Computed values

DFT-r2SCAN gives CaIr$_4$As$_{12}$ (Im-3, no. 204) an average Bader volume per Ca atom of 13.8 Å^3, an average Bader volume per Ir atom of 19.0 Å^3 and an average Bader volume per As atom of 19.0 Å^3.
DFT-r2SCAN predicts that CaRhIr$_2$Ga$_4$ (R-3m, no. 166) has an ε″ (interband, 3 eV) of 13 and an ε″ (interband, 5 eV) of 5.6.
DFT-r2SCAN gives SrNpO4 (C2/m) a magnetic moment per atom of 0.17 μB/atom.
r2SCAN+U shifted to the HSE06 gap gives MnTaVO$_6$ (P-31c, no. 163) a computed onset–gap separation (E$_{onset}$ − E$_{gap}$) of 0.01 eV, an absorption threshold for vertical transitions at α = 10 μm⁻¹ of 2.18 eV, an α$_{direct}$ at λ = 589 nm of 8.0 per μm and an ideal solar cell efficiency for a 0.5 μm thick absorber with direct absorption only of 20.9 %.
r2SCAN+rVV10 gives BaCuVTe$_3$ (Cmcm, no. 63) a V spin moment magnitude (with SOC) of 2.33 μB and a total spin moment M$_{spin}$ with spin–orbit coupling (SOC) of 2.16 μB per formula unit.
r2SCAN+rVV10 predicts that RbYTiS$_4$ (P2$_1$/m, no. 11) has a splitting of the top two valence bands of 0.12 eV.
DFT-r2SCAN predicts that SmCuAl (P-62m, no. 189) has a distance between the nearest copper and aluminum atoms of 2.60 angstrom and a distance between the nearest samarium and copper atoms of 2.95 angstrom.
DFT-r2SCAN predicts that Cs$_2$HAsO$_4$·2H$_2$O (P2$_1$/c, no. 14) has a conduction-band effective mass 6° off the bc-plane normal of 0.48 m0, an electron mass 6° off the c-axis of 0.49 m0 and an effective mass of electrons along the crystallographic b axis of 0.54 m0.
DFT-r2SCAN gives γ-brass Ag$_9$In$_4$ a ΔE$_f$ of -0.06 eV atom⁻¹.
DFT-HSE06 gives La$_3$GdZr$_4$O$_{14}$ (R-3m, no. 166) a computed E$_{gap}$ of 5.30 eV.
DFT-r2SCAN predicts that Ba$_3$In$_2$Si$_3$ (Cmcm, no. 63) has an elastic constant C$_{44}$ of 22.4 GPa, an elastic constant C$_{55}$ of 30.0 GPa and an elastic constant C$_{66}$ of 18.6 GPa.
DFT-r2SCAN predicts that MnPd$_3$Cu$_2$ (P-3m1, no. 164) has a μ_Mn of 4.13 μB and a μ_Cu of 0.03 μB.